We ran PBEsol on In2Sr3O6 (I4/mmm, tetragonal) (+0.75% biaxial strain parallel to (001)) and found that its hole effective mass (harmonic mean over directions) is 0.884 m₀, its strain-induced change in total energy is 1.117 meV per atom and its mean in-plane stress (negative in compression) is 1.712 GPa.